crystal; space group; functional; calculated minimum vertical gap between the valence and conduction bands [eV]
GeSi₄C₅; I4̄, tetragonal; r2SCAN; 2.40